Calculations on alpha-SnS with rev-vdW-DF2 yield a step in the vacuum level across a free layer of 0.00 eV and an electron affinity of a free layer of 3.315 eV.